{"compound": "Tb3MnB7", "space_group": "Cmcm, orthorhombic", "method": "r²SCAN", "largest sphere-integrated spin magnetic moment (4f moments omitted) [μB]": 1.73}
{"compound": "double perovskite LiNd2IrO6", "method": "r²SCAN", "largest sphere-integrated spin magnetic moment (4f moments omitted) [μB]": 0.80, "E(best non-AM order) − E(best AM order) [meV per magnetic atom]": -21}
{"compound": "DyFeB4", "space_group": "Pbam, orthorhombic", "method": "r²SCAN", "largest sphere-integrated spin magnetic moment (4f moments omitted) [μB]": 1.59, "splitting between spin-up and spin-down bands averaged over the top 1 eV of filled states [eV]": 0.039, "average spin splitting in the lowest 1 eV of unoccupied states [eV]": 0.040, "E(best non-AM order) − E(best AM order) [meV per magnetic atom]": 0.2}
{"compound": "Er2CrS4", "space_group": "Pca21", "method": "r²SCAN", "largest sphere-integrated spin magnetic moment (4f moments omitted) [μB]": 3.42, "splitting between spin-up and spin-down bands averaged over the top 1 eV of filled states [eV]": 0.003, "average spin splitting in the lowest 1 eV of unoccupied states [eV]": 0.007, "E(best non-AM order) − E(best AM order) [meV per magnetic atom]": 0.8}